Y3Fe7Al2 (R-3m) was studied in r²SCAN (remark: metallic, and in good metals electrons carry most of the heat), where its bulk over shear modulus equals 1.48, its longitudinal sound speed equals 5.43 km/s, its transverse sound speed equals 3.24 km/s, its mean sound speed equals 3.58 km/s, its Debye temperature equals 421 K and its minimum lattice thermal conductivity equals 1.0 W/(m K). Ac2BiN (P4/nmm) was studied in r2SCAN+rVV10, where its energy above hull equals 0.0 meV/atom, its cohesive energy equals 5.16 eV/atom, its density equals 9.19 g/cm³ and its formation energy with spin-orbit coupling equals -1.395 eV/atom. TmCo3B2 (P6/mmm) was studied in r²SCAN, where its bulk modulus equals 218 GPa. Within r²SCAN, Rh3In3Ga (R-3m) (remark: metallic, and in good metals electrons carry most of the heat) is found to have a bulk over shear modulus of 3.24, a longitudinal sound speed of 4.62 km/s, a transverse sound speed of 2.16 km/s, a mean sound speed of 2.44 km/s, a Debye temperature of 279 K and a minimum lattice thermal conductivity of 0.74 W/(m K).